Computed values

SnLa2N2S2 (P-6m2) was studied in PBEsol, where its volume per atom equals 20 Å3/atom.

V3In3N8 (Pm) was studied in MACE-MPA-0 (machine-learned potential), where its formation energy equals -0.3 eV per atom.

Ga2InAlSb4 (P-4m2) (-1.5% biaxial strain in the (100) plane) was studied in AM05, where its computed bandgap energy equals 0.2 eV.

TiHfSrBaO6 (Pmmm) (-0.75% uniaxial strain along [001]) was studied in MACE-MPA-0 (machine-learned potential), where its volume per atom equals 14 Å3/atom.